Computed values

Calculations on Ag2MnSnS4 (space group I-42m, No. 121) with PBEsol+DMFT yield a long-time d-shell moment in the paramagnet (maximum over sites) of 4.457 μB and a largest instantaneous d-shell moment m_inst of 4.506 μB.

Calculations on La6SbBi5 (space group C2/m, No. 12) with GGA-PBEsol yield a bulk elastic modulus of 53 GPa.

Calculations on the (101) surface of SmCo2Si2 (space group I4/mmm) (3.6 Å film) with PBEsol+SOC yield a D(E) averaged from about 0.2 eV below to about 0.2 eV above EF of 2.328 states/eV per atom, a maximum local spin moment of 5.406 μB and a maximum absolute local orbital moment of 1.913 μB.

With HSE06, we obtain for the Pt4GaSn (101) surface (space group P4/mmm, No. 123) (13.7 Å thick film) an E_vac − EF of 4.53 eV.

With PET-OMat-S (machine-learned potential), we obtain for the neutral point defect He_{i} in RbTlC2O6 (space group R-3, No. 148) (40-atom host supercell, chemical potentials taken from the elemental phases) a formation enthalpy of 0.24 eV.

Calculations on the point defect Pd_{Hf} in scheelite-type HfGeO4 (1 in every 8 substituted) with HSE06 (remark: doubtful: it includes the strain energy of another functional's geometry) yield a ΔE_sub of 12.92 eV.

Calculations on the point defect Se_{As} in chalcopyrite CdSiAs2 (1 in every 16 substituted) with PET-OMat-S (machine-learned potential) yield a ΔE_sub of -0.02 eV.

With r²SCAN+SOC, we obtain for the (010) surface of IrRhAl4 (space group C2/m) (5.4 Å film) (remark: doubtful) a D(E) averaged from about 0.2 eV below to about 0.2 eV above EF of 0.589 states/eV per atom.

Calculations on a (100) slab of Ta2WMn (film thickness ~9 Å, {110}-oriented with respect to the parent cubic axes, Re in place of the outermost Mn) with HSE12s+SOC yield an E_vac − EF of 4.99 eV.

Calculations on Ge substituting for Ga (site 2 of 2) in Ga3Al2B3P8 (space group P222) (1 in 6) with r²SCAN+D3(BJ) (remark: doubtful: it includes the strain energy of another functional's geometry) yield a ΔE_sub of 1.60 eV.

With r²SCAN+SOC, we obtain for the neutral point defect In_{Ru} in LaRuIn5 (space group P4/mmm, No. 123) (28-atom host supercell, chemical potentials taken from the elemental phases) a formation enthalpy of 1.00 eV.

With r²SCAN, we obtain for the (110) surface of TiNb2Cu (space group P4mm) (9.2 Å film) an E_vac − EF of 4.41 eV.